Computed values

Ti2Ni-type Hf₂Co, r2SCAN structure / PBEsol / ρ₀ × λ, isotropic constant electron mean free path: 25.5 ×10⁻¹⁶ Ω m²
the second intermediate in the aqueous cleavage of the Ti-N bond of Ti(OH)3-NHTi(OH)3 (a cluster model of the oxidised surface of a nitride of Ti) by H2SO4, 3 further explicit waters, etchant at 1 mol/L, its parts already together, a path on which the metal first binds the new group; at this point: with the bond whole and a new group other than water on the metal / B3LYP-D4/C-PCM / interatomic distance r(Ti-N) for the bond to the departing group: 2.118 Å
β-Si₃N₄, magnesium at the silicon position, in its lowest form at each charge / HSE06 (remark: not checked against measurements) / E(0/−1) - E_VBM: 0.54 eV / d(ET − EV)/dp, 0/-1 level: -2 meV/GPa / shift per unit pressure of the (0/-1) trap depth measured from the conduction band edge, EC − ET: 16 meV/GPa
bare (110)-oriented molybdenum surface, surface Mo atom (bonded to 10 Mo, and to O of the adsorbate; 0.1 Å above the adsorbate-free surface's top heavy atom; one of 2 alike) beside the adsorbed product of the step MoO2Cl* → MoO2* + Cl* (earlier: MoO2Cl2 dissociates at its bond to Cl), coverage 0.89 per nm² / RPBE ΔSCF on r2SCAN+rVV10 geometries (remark: its lab check passed, but had no case like this; the product may have lower forms) / Fermi-referenced Mo 3d5/2 XPS binding energy calibrated to a single measured peak: 227.90 eV / binding energy offset of the molybdenum 3d5/2 photoemission peak from the substrate's own peak: 0.01 eV
zinc-blende AlAs, phosphorus in an interstitial position, with the pure elements as reservoirs / HSE06 (remark: a lower state may be missing; not checked against measurements) / formation energy (EF = Eg/2): 3.23 eV / thermodynamically stable charge state at EF = E_VBM + Eg/2: -1 e / energy of formation for net charge -1 with the electron chemical potential at the VBM: 4.27 eV
beta-Ga₂O₃, fluorine at the oxygen position next to magnesium at the gallium position, in its lowest form at each charge / HSE06 (remark: not checked against measurements) / P_min (q = 0), lowest principal value of the elastic dipole tensor Pij (P > 0 for expansion): 3.1 eV / middle principal value of the elastic dipole tensor Pij at q = 0 (positive = expands the crystal): 3.7 eV / maximum eigenvalue of the elastic dipole tensor Pij for q = 0 (positive = expansive): 5.5 eV
cleavage of the SiH₂(NiPr₂)–SiH₃ bond in gas-phase Si₂H₅(NiPr₂), parent molecule: (diisopropylamino)disilane / ωB97M-V//ωB97X-D3(BJ) (remark: not checked against measurements) / BDE at 0 K: 3.18 eV
conversion of the ring species cyclo[C(CH₂CH)CH(O)CHCHCHCH]* to cyclo[C(CHCH)CH(O)CHCHCHCH]* with release of H* onto Ru(101̄1) / optB88-vdW//rev-vdW-DF2 (remark: the same calculation in rev-vdW-DF2 missed its lab check) / forward barrier Ea,fwd, referenced to the adsorbed reactant: 0.41 eV
the reaction BI2* → BI* + I* on Cu(111) / RPBE//rev-vdW-DF2 (remark: not checked against measurements) / energy change of the surface reaction, each species adsorbed on its own: -0.72 eV
amorphous InGaZnO4, O atom (bonded to 2 In, 1 Ga and 1 Zn; 3.14 Å from the defect) at an O vacancy holding two H (charge +2; as one H on metal and a hydroxyl; the missing O was bonded to 2 In and 1 Zn; nearest metals In at 2.0 Å, In at 2.3 Å, Zn at 2.7 Å, Ga at 3.4 Å and Ga at 3.6 Å) / r²SCAN (remark: such values missed their lab check; a learned potential made the glass; the structure isn't a minimum in HSE06) / C_Q (e²qQ/h) of ¹⁷O: -2.57 MHz / asymmetry parameter of the nuclear quadrupole interaction: 0.74
amorphous SiO₂ with 4.1 OH/nm², reaction O-[C3H9Si]* + HfCp2Cl2 → O-Hf(C5H5)2Cl* + [C3H9Si]Cl (HfCp2Cl2 = dichlorobis(cyclopentadienyl)hafnium) at a full inhibitor layer of (dimethylamino)trimethylsilane (bound by SiMe3(NMe2) + H* → SiC3H9* + C2H7N; 2.8 per nm²), 1.45 nm² cell / rev-vdW-DF2//r2SCAN+rVV10 (remark: not checked against measurements; one patch of a glass that a learned potential made; the slab has a lower form) / adsorbed-product state energy with respect to the isolated reactants: 0.57 eV / ΔE, separated reactants → separated products: 0.44 eV
aqueous half-reaction [Co(C2H7NO)(H2O)4]³⁺ + e⁻ ⇌ [Co(C2H7NO)(H2O)4]²⁺, ligand, in any protonation state: ethanolamine / PBE0-D3(BJ)/SMD//B3LYP-D4 with no outer waters and a literature proton hydration energy (remark: the same calculation in ωB97M-V/SMD missed its lab check; the method's mean absolute error on like measurements is 0.38 V) / standard electrode potential relative to the standard hydrogen electrode (SHE): 2.35 V